{"formula": "amorphous In-Zn-O with In:Zn = 1:1", "case": "In atom (neighbours O at 2.14, 2.17, 2.19, 2.19, 2.20 and 2.32 Å; nearest metal Zn at 3.10 Å; 4.38 Å from the defect) at interstitial H (charge 0; as H on metal; nearest metals Zn at 1.7 Å, Zn at 1.9 Å, Zn at 2.5 Å, Zn at 3.1 Å and Zn at 3.1 Å)", "xc": "LAK on r²SCAN geometries", "remark": "a learned potential made the glass; the structure isn't a minimum in HSE06; this form is never the stable one in HSE06", "s-projected atomic spin population (PAW sphere) [electrons]": -0.001, "n_p↑ − n_p↓ within the atomic PAW sphere [electrons]": 0.000, "local d spin magnetization in the PAW sphere [electrons]": 0.001}
{"formula": "HCN* dissociation to CN* + H* on the (110) face of the γ phase of TiAl, Al-terminated", "xc": "harmonic transition-state theory on r²SCAN+rVV10//rev-vdW-DF2", "remark": "the same calculation in rev-vdW-DF2 missed its lab check on barriers; the slab's lower magnetic state isn't used", "log10 of the forward rate constant in s⁻¹ at 200 °C": 3.3, "log10 of the forward rate constant in s⁻¹ at 300 °C": 5.1, "log10 of the forward rate constant in s⁻¹ at 400 °C": 6.3, "log10 of the reverse reaction rate per site in s⁻¹ at unit coverages and 300 °C": 4.7, "log10 of the reactive uptake coefficient per gas-surface collision at T = 300 °C": 0.0}
{"formula": "the gas-phase reaction SbI → Sb + I", "xc": "r²SCAN-D4//PBE0-D3(BJ)", "bond dissociation enthalpy at 298 K [kJ mol⁻¹]": 211.3}
{"formula": "theta-Al2O3", "case": "aluminum vacancy, most stable geometry for each charge state", "xc": "DD-r²SCAN", "remark": "not checked against measurements", "(-/2-) thermodynamic transition level above the valence band edge [eV]": 3.17, "pressure coefficient of the (-1/-2) transition level relative to the valence band maximum [meV/GPa]": 5, "pressure coefficient of the depth of the (-1/-2) charge transition level below the conduction band edge [meV/GPa]": 40}
{"formula": "β-Si3N4", "sg": "P63/m", "case": "Ge on Si's site, net spin 1 μB at charge -1 and 0 μB at charge -2", "xc": "r2SCAN", "remark": "one charge is never the lowest (negative U); it has rearranged away from the named sites; one vibration describes it poorly; such values missed their lab check", "S_HR in charge state -1, from the geometry of charge state -2": 41, "1D effective phonon energy ħΩ, charge -1, -1/-2 CCD [meV]": 36, "S_HR in charge state -2, from the geometry of charge state -1": 96, "1D effective phonon energy ħΩ, charge -2, -1/-2 CCD [meV]": 26, "0 K emission peak width (FWHM) for capture of a VBM hole by the -2 charge state [eV]": 0.46}
{"formula": "gas-phase reaction LaCp2(NHtBu) → LaCp2 + NHtBu", "xc": "ωB97M(2)//PBE0-D3(BJ)", "remark": "not checked against measurements", "bond dissociation enthalpy at 298 K [kJ mol⁻¹]": 370.4}
{"formula": "threefold-coordinated As with a dangling bond (bonded to one Al, one Ga and one In) near the interface of Al2O3 on As-terminated (001) In0.5Ga0.5As", "case": "interface 1 (Al2O3 on the upper As-terminated In0.5Ga0.5As(001) face), 1.1 Å into the In0.5Ga0.5As", "xc": "HSE06", "remark": "one site in one model; one charge is only metastable; this method failed its lab check on Si and SiC", "+1/0 CTL relative to the In0.5Ga0.5As VBM [eV]": 0.56, "0/-1 CTL relative to the In0.5Ga0.5As VBM [eV]": 0.62}
{"formula": "an isolated pair of neutral S and Co atoms", "case": "lowest electronic state found, relative to the separate atoms", "xc": "scalar-relativistic MP2", "remark": "not checked against measurements", "interaction energy at a separation of 1.3 Å [eV]": 10.31, "interaction energy at a separation of 1.4 Å [eV]": 5.403, "interaction energy at a separation of 1.5 Å [eV]": 1.813, "interaction energy at a separation of 1.6 Å [eV]": -0.406}